DFT results

Q: What does DFT (r2SCAN) give for monoclinic C10H10O4 (P2_1/c, #14)?
A: The r2SCAN Eg w/o SOC is 4.56 eV.

Task: estimate the DFT (r2SCAN) result for cubic Mg1 O12 Rb4 U3 (Im-3m, #229).
Answer: r2SCAN Eg w/o SOC 2.40 eV

Task: estimate the DFT (r2SCAN) result for triclinic C14H17ClN2 (P-1, #2).
Answer: r2SCAN Eg w/o SOC 4.09 eV

Task: estimate the DFT (r2SCAN) result for monoclinic C6H8N6 (C2/c, #15).
Answer: r2SCAN Eg w/o SOC 3.77 eV

Task: estimate the DFT (r2SCAN) result for Ag2HgI3Br (Cm).
Answer: r2SCAN Eg w/o SOC 1.43 eV

Task: estimate the DFT (r2SCAN) result for triclinic Li7 O6 Pa1 (P1, #1).
Answer: r2SCAN Eg w/o SOC 3.91 eV

Q: What does DFT (r2SCAN) give for orthorhombic Mg1 S1 (Pmmn, #59)?
A: The r2SCAN Eg w/o SOC is 4.02 eV.

Q: What does DFT (r2SCAN) give for monoclinic Br2 F6 K3 Sb1 (C2/m, #12)?
A: The r2SCAN Eg w/o SOC is 2.97 eV.

Task: estimate the DFT (r2SCAN) result for monoclinic Br5 Cs1 Cu1 Y1 (C2/c, #15).
Answer: r2SCAN Eg w/o SOC 2.24 eV

Q: What does DFT (r2SCAN) give for LaPoCl (P4/nmm)?
A: The r2SCAN Eg w/o SOC is 0.80 eV.

Task: estimate the DFT (r2SCAN) result for monoclinic Ca1 Cl6 Rb2 Sr1 (P2_1/c, #14).
Answer: r2SCAN Eg w/o SOC 6.27 eV

Experiment gives Al1 O4 P1 (phase not stated) an optical gap of 8.1 eV.
Q: What does DFT (r2SCAN) give for monoclinic Al1 O4 P1 (C2, #5)?
A: The r2SCAN Eg w/o SOC is 6.34 eV.